{"compound": "TlScGeI6", "space_group": "P312", "method": "r2SCAN+rVV10", "average Bader volume per Tl atom [Å³]": 32.8, "average Bader volume per Sc atom [Å³]": 11.5, "average Bader volume per Ge atom [Å³]": 19.0, "average Bader volume per I atom [Å³]": 48.9}